Computed values

Task: estimate the HSE12s result for NbNi2Sn (Fm-3m).
Answer: electronic DOS in a window of about ±0.2 eV centered on the Fermi energy 0.340 states/eV per atom and average band velocity magnitude at E_F 6.267 10⁵ m/s

Q: What does r2SCAN give for Ni3PdFe (P-1)?
A: The electronic DOS in a window of about ±0.2 eV centered on the Fermi energy is 0.711 states/eV per atom, the spin polarisation of the electronic states near the Fermi level is -59.21 % and the largest local magnetic moment (spin contribution) is 3.215 μB.

Task: estimate the LDA result for the (100) face of CoScBN (P4/nmm) (film 8.2 angstroms in thickness).
Answer: electronic DOS in a window of about ±0.2 eV centered on the Fermi energy 0.486 states/eV per atom

Q: What does PBEsol give for the (010) surface of Ti6MoCo5 (Cmmm) (12.5 Å film)?
A: The electronic DOS in a window of about ±0.2 eV centered on the Fermi energy is 0.788 states/eV per atom.

Q: What does SG4 give for V8W (I4/mmm)?
A: The electronic DOS in a window of about ±0.2 eV centered on the Fermi energy is 1.559 states/eV per atom.

Task: estimate the HSE06 result for ZnSr (Pnma).
Answer: electronic DOS in a window of about ±0.2 eV centered on the Fermi energy 0.683 states/eV per atom

Task: estimate the HSE12+SOC result for a film with its surfaces parallel to the (101) planes of BiLu2O2 (around 7 Å in thickness, indices relative to the ordered structure's axes, outermost Lu exchanged for La).
Answer: electronic DOS in a window of about ±0.2 eV centered on the Fermi energy 0.221 states/eV per atom

Task: estimate the r²SCAN+SOC result for the (110) face of Al8Rh (I4/mmm) (film 11.9 angstroms in thickness).
Answer: electronic DOS in a window of about ±0.2 eV centered on the Fermi energy 0.488 states/eV per atom

Task: estimate the r²SCAN+SOC result for the (010) face of WSi2C3 (Imm2) (film 14.3 angstroms in thickness).
Answer: electronic DOS in a window of about ±0.2 eV centered on the Fermi energy 0.254 states/eV per atom

Q: What does LDA give for the (111) face of tricopper silicide (Pm-3m) (film 6.2 angstroms in thickness)?
A: The electronic DOS in a window of about ±0.2 eV centered on the Fermi energy is 0.382 states/eV per atom.

Q: What does HSE06 give for the (10-10) face of AlCu2Ca (P63/mmc) (film 3.6 angstroms in thickness)?
A: The electronic DOS in a window of about ±0.2 eV centered on the Fermi energy is 0.436 states/eV per atom.

Task: estimate the HSE06 result for the (101) face of ZnNb4Si (P4/mcc) (film 7.8 angstroms in thickness).
Answer: electronic DOS in a window of about ±0.2 eV centered on the Fermi energy 0.573 states/eV per atom

Task: estimate the PBEsol result for the (110) face of Sn4Pt3 (C2/m) (film 8.0 angstroms in thickness).
Answer: electronic DOS in a window of about ±0.2 eV centered on the Fermi energy 0.490 states/eV per atom

Task: estimate the EV93 result for the (110) face of Bi3In2Ca2 (C2/m) (film 8.7 angstroms in thickness).
Answer: electronic DOS in a window of about ±0.2 eV centered on the Fermi energy 0.577 states/eV per atom

Task: estimate the LDA result for calcium triphosphide (C2/m).
Answer: electronic DOS in a window of about ±0.2 eV centered on the Fermi energy 0.040 states/eV per atom

Q: What does PBEsol give for the (110) face of In4ZnCa5 (P4/mmm) (film 10.7 angstroms in thickness) (remark: doubtful: the cells may differ in a second way, such as a distortion that only some of them made, so their differences needn't come from the stated change)?
A: The electronic DOS in a window of about ±0.2 eV centered on the Fermi energy is 0.580 states/eV per atom.